DFT results

r²SCAN gives B2Ca3Ni7 (space group R-3m) a mean Bader basin volume (Ca) of 12.5 Å³, a mean Bader basin volume (Ni) of 15.0 Å³ and a mean Bader basin volume (B) of 8.1 Å³.

r²SCAN predicts that CSnTiZr (space group P-3m1) has an interband ε2 (0.5 eV) of 39, an interband ε2 (0.75 eV) of 35, an interband ε2 (1 eV) of 23, an interband ε2 (1.25 eV) of 19, an interband ε2 (1.5 eV) of 19 and an interband ε2 (2 eV) of 18.